Calculated properties

B2O6Rb3Sr (No. 164)
functional: r2SCAN
quadrupole coupling size (B): 2.62 MHz
highest NQR line (B): 1.31 MHz
field gradient Vzz (O): 2.41 ×10²¹ V/m²
field gradient's asymmetry (O): 0.41
quadrupole coupling size (O): 1.49 MHz
highest NQR line (O): 0.434 MHz